DFT results

1. isolated Mo adatom at an Ge-alloyed close-packed step edge on Mo(110) (Ge in alternate edge sites): r2SCAN+rVV10 (remark: this method missed its lab check on metal adatoms; the slab's magnetism may be an artefact; the added element's arrangement is assumed; one such structure, met by chance) adsorption energy from the isolated gas-phase atom, surface-incorporated or rearranged configuration -5.518 eV